| Formula | Symmetry | Method | Interband ε2 (0.5 eV) | Interband ε2 (0.75 eV) | Interband ε2 (1 eV) | Interband ε2 (1.25 eV) | Interband ε2 (1.5 eV) | Interband ε2 (2 eV) |
|---|---|---|---|---|---|---|---|---|
| orthorhombic Ge6 Lu4 Zn5 | No. 36 | r²SCAN | 39 | 26 | 21 | 17 | 18 | 23 |